DFT results

We ran GGA-PBEsol on TiMoGe (Pnma) (under 5 GPa) and found that its D(E) averaged from about 0.4 eV below to about 0.4 eV above E_F is 0.535 states/eV per atom.
We ran DFT-LDA on ReMo₂Se₄Te₂ (P3m1) (remark: doubtful: it includes the strain energy of another functional's geometry) and found that its E_form is -0.30 eV per atom.
We ran GGA-PBEsol on In₃TeSeS₂ (P1) and found that its volume is 24.6 A^3/atom.
We ran mBJ on Y6WO12 (R-3) and found that its theoretical band gap E_g is 4.01 eV.
We ran AM05 on Pb₃Ge₂Sn (I4̄m2) and found that its volume is 34.5 A^3/atom.
We ran MACE-MPA-0+D3(BJ) (machine-learned potential) on InGa₃Tl₄Se₈ (P3m1) (biaxially strained by +0.5% in the (0001) plane) and found that its strain energy is 0.326 meV per atom and its direction-averaged in-plane stress σ_ip (positive for tension) is 0.365 GPa.
When CoNiAl₂ (P2₁/m) is calculated with GGA-PBEsol, the Debye temperature from elastic constants is 486.3 K.
When KTlO (C2/m) (uniaxial strain ε = -1.2% along [010]) is calculated with mBJ, the m_e* is 0.49 m_0.
When Sr₂WTiO₆ (C2/m) is calculated with r2SCAN+rVV10, the volume is 12.2 A^3/atom.
We ran WC on La3Cu2Ge4 (C2/m) (+2.4% uniaxial strain along [100]) and found that its D(E) averaged from about 0.2 eV below to about 0.2 eV above E_F is 0.449 states/eV per atom.
When AgCo₄Ni₃ (P3m1) (biaxially strained by -2.25% in the (0001) plane) is calculated with optB88-vdW, the total magnetic moment per atom is 0.99 Bohr magnetons per atom.
We ran rev-vdW-DF2 on Hf₃Ge₃S₂Se₁₀ (Cm) and found that its volume is 24.5 A^3/atom.